DFT results

optPBE-vdW gives rhombohedral Sn8Si7C (R3m) (remark: doubtful: it includes the strain energy of another functional's geometry) a formation enthalpy of 0.33 eV/atom.